- Na2MnSnI6 (space group R3): MACE-MPA-0 (machine-learned potential) lowest optical phonon frequency at Γ (imaginary shown as negative) 35.23 cm^-1